- monoclinic hafnium oxide (P2_1/c), Os replacing Hf (Os_Hf), charge +3, spin 1/2, about C1 symmetry, nucleus: O with 1 Os at 1.96 Å and 2 Hf at 2.14 to 2.16 Å, 1.96 Å from the atom with the most spin: r2SCAN on HSE06 geometries (remark: in a test radical the isotropic part was over 25% off the all-electron value) isotropic hyperfine parameter a for ¹⁷O -2.87 MHz, ¹⁷O dipolar hyperfine coupling T (A∥ = a_iso + 2T) -5.55 MHz
- 4H-silicon carbide, Sc–Mg defect pair (Sc_Si–Mg_Si), 4H polytype, charge -1, spin 1, on the hexagonal site of Si and the quasi-cubic site of Si, about C1 symmetry, nucleus: Sc with 4 C at 2.10 to 2.18 Å, part of the defect, 2.1 Å from the atom with the most spin: PBEsol on HSE06 geometries (remark: the ground state is unsure) local spin population from Voronoi analysis 0.083 electrons
- the aqueous cleavage of the Ge-O bond of Ge(OH)3-OGe(OH)3 (a cluster model of GeO2) by F⁻, 4 further explicit waters, etchant at 1 mol/L, associative path: ωB97M-V/SMD//B3LYP-D4 (remark: this method missed its lab check) Gibbs free energy of the reactant complex relative to the separated reactants at 25 °C -10.2 kJ mol⁻¹, Gibbs free energy of the first transition state (Ge-F bond formation) relative to the separated reactants at 25 °C 1.3 kJ mol⁻¹, free-energy difference at 25 °C (first intermediate, an adduct, minus separated reactants) -14.7 kJ mol⁻¹, G(TS2) − G(separated reactants) for H transfer at 25 °C 45.7 kJ mol⁻¹, Gibbs free energy of the second intermediate (adduct) relative to the separated reactants at 25 °C 39.6 kJ mol⁻¹, G(TS3, Ge-O breaking + H transfer) − G(separated reactants) at 25 °C 44.2 kJ mol⁻¹
- vanadium nitride (P-6m2), Ni interstitial defect (Ni_i): RPBE on r2SCAN geometries (remark: not checked against measurements) Ni defect formation energy (reference: elemental bulk Ni) 7.14 eV
- silanol-terminated SiO2 (α-cristobalite, (101) face) with 4.9 single ≡Si–OH sites per nm², C atom (in C4H10InO3; bonded to 3 H and C; one of 2 alike) of the adsorbed product of the step O-InEt2* + O3 → O-InEt(OOOEt)* (earlier: InEt3 binds at O-H and loses Et as C2H6), areal coverage of 0.61 per square nanometer: PBEsol ΔSCF on r2SCAN+rVV10 geometries (remark: not checked against measurements; the product may have lower forms) core-level C 1s binding-energy shift (relative to C bonded to 3 H and C in gaseous InEt3) 0.02 eV
- gas-phase dissociation Si(OMe)3(dmp) → Si(OMe)3 + dmp, dmp: 3-dimethylaminopropyl: PBE0-D3(BJ)//ωB97X-D3(BJ) (remark: not checked against measurements) bond dissociation energy at 0 K 3.84 eV
- (0001) GaN capped with Al2O3, N atom (bonded to 3 Ga at 1.84 Å; 2.3 Å from the defect's centre; 6.4 Å into the GaN from the interface at the N face (000-1) of GaN) at a Ga vacancy (charge -3; 4.2 Å into the GaN from the interface at the N face (000-1) of GaN) in a stack: r2SCAN ΔSCF on HSE06 geometries (remark: atoms' shifts narrowly missed their lab check; one small model of the interface; the glass has partly ordered) N 1s BE shift (reference: mean line position inside defect-free GaN) -2.40 eV
- hexagonal lanthanum oxide, Zr–F defect pair (Zr_La–F_O), charge state +2, at the O site with 6 La neighbors at 2.73 Å: DFT (r2SCAN) mean Bader charge on 2 O atoms at 3.3 Å from the defect centre -1.35 e, net Bader charge of one oxygen atom located 3.5 Å from the centre of the defect -1.35 e, net Bader charge of one oxygen atom located 3.6 Å from the centre of the defect -1.36 e, net Bader charge of one lanthanum atom located 4.0 Å from the centre of the defect 2.09 e, net Bader charge of one oxygen atom located 4.2 Å from the centre of the defect -1.36 e, net Bader charge of one lanthanum atom located 4.2 Å from the centre of the defect 2.10 e
- interstitial H near the Al2O3/In-terminated InAs(001) interface, 2.1 Å into the InAs from interface 2, the lower cation-terminated (001) face of InAs against Al2O3, bonded to 1 As at charge +1, bonded to 1 In at charge -1: hybrid DFT (HSE06) (remark: one site in one model; one charge is only metastable; includes a wider rearrangement of the stack; not converged with the cell's size; this method missed its lab check) (+1/-1) charge transition level above the VBM of InAs 0.69 eV, thermodynamic transition level (+1/-1), energy below the conduction band edge of InAs -0.45 eV, +1/-1 trap level above the valence band edge of amorphous Al2O3 2.51 eV, (+1/-1) charge transition level below the CBM of amorphous Al2O3 2.93 eV
- zinc-blende GaAs (F-43m), Ga on As's site next to Si on As's site, charge -1, atom: As with 4 Ga at 2.42 to 2.46 Å, 4.0 Å from the defect: HSE06 ΔSCF on r2SCAN geometries (remark: such values missed their lab check; one k-point can split like atoms by about 0.3 eV) ΔE_B(As 3d) relative to the perfect crystal -0.41 eV
- zirconium interstitial in amorphous W2N, atom relaxed after insertion at the largest voids, unweighted mean over sites: DFT (r2SCAN) (remark: this method missed its lab check; a learned potential made the glass; an estimate, as the glass settled further at some sites; single hops understate the barrier to diffusion) saddle-point solution energy of the lowest-barrier hop vs. bulk Zr 0.81 eV
- tantalum nitride (P-62m), vacancy-assisted K migration, Ta sublattice, paired with V_Ta, rich limits at the elemental references or the onset of spontaneous vacancy formation, other compounds not considered: optB86b-vdW on r2SCAN geometries (remark: the same calculation in r2SCAN missed its lab check; may not be converged with the cell's size; diffusion in real samples may be far faster) activation energy of diffusion with equilibrium vacancies, Ta-rich 7.04 eV, activation energy of diffusion with equilibrium vacancies, N-rich 4.36 eV
- rhodium interstitial in amorphous Al2SiO5, q = +1 e, averaged over the simulation cells: DD-PBE0 on r2SCAN geometries (remark: not checked against measurements; a learned potential made the glass; an electronic state is unsure) migration barrier over 10 Å from the lowest-energy site 1.57 eV
- tetragonal (P42/nmc) HfO2 with Nd on 6.25% of the cation sites and compensating vacancies on 1.56% of the O sites, clamped to the polar phase's (111) plane at 0% biaxial strain, in its own lowest orientation, one quasi-random Hf30Nd2O63 cell: DFT (LDA) (remark: the same calculation in r2SCAN+rVV10 missed its lab check; the tetragonal cell is distorted, and is tetragonal only on average) film energy relative to the polar orthorhombic phase (Pca2_1) film 20.5 meV per formula unit
- NH2/NH-terminated β-Si3N4(0001) (6.0 NH2 nm⁻², 6.0 NH nm⁻²), band of the N-C stretch of CH2 bonded to C and N (mixed with the C-C stretch of CH3 bonded to C; rock of CH3 bonded to C; the lower in wavenumber of 2 such; one mode per cell) at the reacting site after the step N-H* + Hf(NEtMe)4 → N-Hf(NEtMe)3* + HNEtMe, cell covering 1.5 square nanometres: DFT (PBEsol) (remark: the product may have lower forms) average bond length for the stretching mode 1.448 Å
- decomposition of surface-bound RuOF4 to surface-bound RuF4 and O on Ru(0001) with 23.6 coadsorbed B atoms per nm², 1.02 nm² of surface per periodic cell: r2SCAN+rVV10//rev-vdW-DF2 (remark: the same calculation in rev-vdW-DF2 missed its lab check on clean surfaces' barriers; it may split as it lands; the layer has a lower arrangement that the search missed; the surface itself rearranges; the layer rearranges into a higher form than its reference, and a lower one may exist; the search may have missed a lower arrangement of the layer; further bonds break past the saddle) activation barrier relative to the adsorbed reactant 0.26 eV